Zr₃₆TaGe₁₇N₁₈ [P6̄m2] by GGA-PBEsol → density 7.36 g/cm3, E_compound − E_competing phases 130 meV atom⁻¹, total density of states (TDOS) at EF 0.43 per eV per atom
Sr₁₆Ge₇WO₃₂ [P1] by r2SCANh → density 5.14 g/cm3, E_compound − E_competing phases 37 meV atom⁻¹